Computed values

- In6GaSn2(001) (space group C2/m, #12), 10.1 Å film: GGA-PBEsol density of states within about 0.2 eV of the Fermi level 0.394 states/eV per atom
- MnFe3PtNi3 (space group P4mm), (110) surface, 9.2 Å film: WC calculated band gap 0.00 eV
- Ta3VPt4 (space group Fmm2, #42): HSEsol net magnetic moment 0.11 μB/atom
- avogadrite (KBF4) (space group Pnma, #62), (001) surface plane, 10.5 Å film: HSE06 hybrid DFT electron affinity 0.88 eV